| Formula | Space group | Case | Functional | Remark | E_surf [J/m2] |
|---|---|---|---|---|---|
| L10 FeNi (110) surface | - | d_slab = 8.7 Å | PBEsol+SOC | - | 2.74 |
| monoclinic PtCu5 (001) surface | #10 | d_slab = 6.2 Å | PET-OMAD-S (machine-learned potential) | - | 1.78 |
| tetragonal Hf2Pt2AlSb (110) surface | #122 | d_slab = 4.4 Å | r²SCAN | - | 1.83 |
| hexagonal Sc3Ga4Ge2 (10-10) surface | #189 | d_slab = 5.9 Å | LDA | doubtful: it includes the strain energy of another functional's geometry | 1.19 |
| tetragonal Sr2Pd (101) surface | #140 | d_slab = 10.1 Å | HSE | doubtful: it includes the strain energy of another functional's geometry | 0.44 |
| monoclinic CuP4 (010) surface | #14 | d_slab = 4.8 Å | HSE | doubtful: it includes the strain energy of another functional's geometry | 0.78 |
| NbMn2 Laves phase (10-10) surface | - | d_slab = 8.2 Å | SevenNet-l3i5 (machine-learned potential) | - | 2.34 |
| monoclinic Y6CSe5 (010) surface | #12 | d_slab = 5.9 Å | GGA-PBEsol | - | 0.91 |